Computed values

Compound  Symmetry  Case  Method  Remark  γ_surf [J/m^2]
ZrNi4Si2  P42/mnm, #136  (310) surface plane, without spin polarization  r2SCAN  -  2.4
CuHg2AlSe4  I-4, #82  (103) surface plane  r2SCAN+rVV10  -  0.5
Y2Si2O7  P41212, #92  (101) surface plane  r2SCAN  -  1.3
Th4ZrAgIn2  I4/mcm, #140  (100) surface plane  r2SCAN  -  1.2
LaReO4(CO3)  P21, #4  (100) surface plane  r2SCAN+rVV10  -  0.4
MoN2  R-3m  (01-12) surface  r2SCAN+rVV10  -  1.5
FeCo2Al4  I4/mmm, #139  (213) surface plane  r2SCAN  -  2.2
CaLa3Sb4S12  P1, #1  (31-2) surface plane  r2SCAN  perhaps lowered by a distortion  0.4